We ran PET-OMAD-S (machine-learned potential) on the palladium platinum germanide PdPt₃Ge₄ in Pm ((010)-plane biaxial strain: +2.25%, cell clamped out of plane) and found that its energy relative to the unstrained cell is 15.63 meV/atom and its mean in-plane stress, positive in tension is 6.573 GPa.

We ran PET-MAD-S 1.6 (machine-learned potential) on ordered Cd₀.₅Zn₀.₅Te in P4̄m2 (ε_[001] = +0.8%, uniaxial) and found that its energy relative to the unstrained cell is 0.237 meV/atom and its uniaxial stress, positive in tension is 0.292 GPa.

We ran PBE+D3(BJ)+SOC on CdI2-type magnesium diiodide (+3.38% [11̄00]/[112̄0] shear strain) and found that its energy relative to the unstrained cell is 2.217 meV/atom and its shear stress is 0.630 GPa.

When GeNi₃PtSi₃ in Pm (ε_[100] = -3%, uniaxial) is calculated with DFT (LDA) (remark: doubtful), the energy relative to the unstrained cell is 7.520 meV/atom.

When Cd2GeSiO6 in R3 (+1.6% uniaxial strain along [0001]) is calculated with PET-OMat-S (machine-learned potential), the energy relative to the unstrained cell is 1.624 meV/atom and the uniaxial stress, positive in tension is 2.899 GPa.

When vacancy-ordered double perovskite cesium hexaiodoplatinate(IV) (+2.4% isotropic strain within the (001) plane) is calculated with DFT (PBEsol), the energy relative to the unstrained cell is 1.862 meV/atom and the mean in-plane stress, positive in tension is 0.292 GPa.

When a two-dimensional structure of Pt₂SSe₅Sn (+0.5% in-plane uniaxial strain perpendicular to the shortest lattice vector) is calculated with MACE-MPA-0 (machine-learned potential), the energy relative to the unstrained cell is 0.195 meV/atom and the uniaxial stress, positive in tension is 0.312 N/m.

We ran PET-OMat-S (machine-learned potential) on zinc blende Si₀.₅Ge₀.₅ (+3.38% [110]/[001] shear strain) and found that its energy relative to the unstrained cell is 5.175 meV/atom and its shear stress is 2.226 GPa.

We ran PET-OMat-S (machine-learned potential) on the tungsten chromium boride WCr₂B₃ in Amm2 (+2% isotropic strain within the (001) plane) and found that its energy relative to the unstrained cell is 11.70 meV/atom and its mean in-plane stress, positive in tension is 9.920 GPa.

We ran r²SCAN+D4 on Ga₂In₂SSe₃ in P3m1 (ε_[11̄00] = +1%, uniaxial) and found that its energy relative to the unstrained cell is 0.605 meV/atom and its uniaxial stress, positive in tension is 0.735 GPa.

We ran SevenNet-l3i5 (machine-learned potential) on GaAlO3 in Cm (+1.5% uniaxial strain along [100]) and found that its energy relative to the unstrained cell is 1.133 meV/atom and its uniaxial stress, positive in tension is 2.368 GPa.

We ran DFT (PBEsol) on a two-dimensional structure of AlGaIn₄Se₃Te₃ (biaxial in-plane strain ε = +0.75%) and found that its energy relative to the unstrained cell is 0.592 meV/atom and its mean in-plane stress, positive in tension is 0.514 N/m.

We ran DFT (r2SCAN) on the magnesium gallium aluminum oxide Mg₃GaAlO₆ in R3m (ε_[0001] = +1%, uniaxial) and found that its energy relative to the unstrained cell is 0.766 meV/atom and its uniaxial stress, positive in tension is 2.276 GPa.

When a two-dimensional structure of SbScSe₂Te (biaxial in-plane strain ε = +0.5%) is calculated with TPSS, the energy relative to the unstrained cell is 0.236 meV/atom and the mean in-plane stress, positive in tension is 0.428 N/m.

When WMoS4 in P-6m2 (-1.5% biaxial strain in the (0001) plane) is calculated with PET-OMAD-S+D3(BJ) (machine-learned potential), the energy relative to the unstrained cell is 7.358 meV/atom and the mean in-plane stress, positive in tension is -4.975 GPa.

When RuAl2 in I4/mmm (-0.5% uniaxial strain along [100]) is calculated with DFT (PBEsol), the energy relative to the unstrained cell is 0.277 meV/atom and the uniaxial stress, positive in tension is -1.267 GPa.